Relaxed structures from a DFT study of the reaction RhCp(CO)2* → Rh(CO)2* + (Cp)* on Rh(211) precovered with 1.7 (Cp) per nm²

They can include metastable forms and reference structures, such as a clean host or a free molecule. Learned potentials proposed many of the starting structures, and made any amorphous part.

A slab (C15H15Rh120), relaxed in rev-vdW-DF2 with the first 60 atoms held:
150
Lattice="13.4753 0 0 -2.6951 13.2031 0 0 0 25" pbc="T T F"
Rh 6.738 0 6
Rh -0.27 1.32 6
Rh 6.199 2.641 6
Rh -0.808 3.961 6
Rh 5.66 5.281 6
Rh -1.347 6.601 6
Rh 5.121 7.922 6
Rh -1.887 9.242 6
Rh 4.582 10.562 6
Rh -2.426 11.883 6
Rh 2.156 0.44 6.778
Rh 8.624 1.76 6.778
Rh 1.617 3.081 6.778
Rh 8.085 4.401 6.778
Rh 1.078 5.721 6.778
Rh 7.546 7.042 6.778
Rh 0.539 8.362 6.778
Rh 7.007 9.682 6.778
Rh 0 11.002 6.778
Rh 6.468 12.323 6.778
Rh 11.05 0.88 7.556
Rh 4.043 2.2 7.556
Rh 10.511 3.521 7.556
Rh 3.504 4.841 7.556
Rh 9.972 6.161 7.556
Rh 2.965 7.482 7.556
Rh 9.433 8.802 7.556
Rh 2.426 10.122 7.556
Rh 8.894 11.443 7.556
Rh 1.887 12.763 7.556
Rh 0 0 8.334
Rh 6.468 1.32 8.334
Rh -0.539 2.641 8.334
Rh 5.929 3.961 8.334
Rh -1.078 5.281 8.334
Rh 5.39 6.601 8.334
Rh -1.617 7.922 8.334
Rh 4.851 9.242 8.334
Rh -2.156 10.562 8.334
Rh 4.312 11.883 8.334
Rh 8.894 0.44 9.112
Rh 1.887 1.76 9.112
Rh 8.355 3.081 9.112
Rh 1.347 4.401 9.112
Rh 7.816 5.721 9.112
Rh 0.808 7.042 9.112
Rh 7.277 8.362 9.112
Rh 0.27 9.682 9.112
Rh 6.738 11.002 9.112
Rh -0.269 12.323 9.112
Rh 4.312 0.88 9.89
Rh 10.78 2.2 9.89
Rh 3.773 3.521 9.89
Rh 10.241 4.841 9.89
Rh 3.234 6.161 9.89
Rh 9.702 7.482 9.89
Rh 2.695 8.802 9.89
Rh 9.163 10.122 9.89
Rh 2.156 11.443 9.89
Rh 8.624 12.763 9.89
Rh 11.58 9.242 10.639
Rh 11.044 11.881 10.638
Rh 13.187 1.32 10.659
Rh 6.186 2.639 10.663
Rh 12.658 3.96 10.66
Rh 5.654 5.281 10.656
Rh 12.111 6.595 10.659
Rh 5.103 7.924 10.667
Rh 4.564 10.552 10.666
Rh 4.027 13.201 10.654
Rh 2.127 0.448 11.393
Rh 8.595 1.763 11.417
Rh 1.601 3.095 11.419
Rh 8.07 4.388 11.415
Rh 1.067 5.699 11.423
Rh 7.521 7.046 11.428
Rh 0.513 8.343 11.395
Rh 6.975 9.675 11.425
Rh -0.027 10.996 11.389
Rh 6.437 12.308 11.429
Rh 11.042 0.899 12.184
Rh 4.038 2.228 12.203
Rh 10.511 3.519 12.185
Rh 3.511 4.838 12.185
Rh 9.977 6.142 12.187
Rh 2.964 7.459 12.201
Rh 9.42 8.792 12.169
Rh 2.419 10.114 12.18
Rh 8.877 11.449 12.167
Rh 1.88 12.773 12.174
Rh 6.458 1.331 13.042
Rh 12.934 2.643 13.018
Rh 5.932 3.966 13.039
Rh 12.393 5.275 13.018
Rh 5.381 6.574 12.99
Rh 11.846 7.927 13.024
Rh 11.299 10.564 13.022
Rh 4.28 11.903 12.997
Rh 10.772 13.198 13.027
Rh 4.824 9.236 13.14
Rh 8.884 0.425 13.679
Rh 1.867 1.72 13.671
Rh 7.805 5.735 13.68
Rh 0.765 7.069 13.676
Rh 0.226 9.682 13.684
Rh -0.308 12.309 13.679
Rh 8.3 3.071 13.832
Rh 1.282 4.382 13.88
Rh 7.251 8.338 13.869
Rh 6.705 11.016 13.861
Rh 4.249 0.827 14.409
Rh 3.186 6.159 14.439
Rh 9.695 7.477 14.397
Rh 9.193 10.13 14.397
Rh 2.05 11.442 14.404
Rh 8.613 12.764 14.394
Rh 10.727 2.172 14.47
Rh 3.733 3.472 14.471
Rh 10.183 4.844 14.473
Rh 2.547 8.812 14.456
C 4.884 9.263 15.285
C 5.951 8.267 15.582
C 5.483 10.594 15.579
H 3.911 9.076 15.847
H 5.711 7.239 15.857
H 4.864 11.448 15.857
C 8.446 3.099 15.993
C 1.275 3.638 15.983
C 1.086 5.056 16
C 7.138 8.964 15.991
C 6.847 10.41 15.988
H 0.476 2.904 16.09
H 0.124 5.554 16.124
C 9.515 2.113 16.273
H 7.407 2.888 16.274
C 2.685 3.355 16.32
C 9.05 4.421 16.276
C 2.375 5.699 16.326
C 3.347 4.625 16.503
H 9.298 1.085 16.564
C 10.732 2.812 16.573
C 10.444 4.246 16.574
H 8.454 5.285 16.57
H 7.924 8.53 16.612
H 7.404 11.117 16.606
H 2.985 2.432 16.821
H 2.415 6.628 16.902
H 4.299 4.754 17.015
H 11.603 2.377 17.066
H 11.082 4.983 17.063
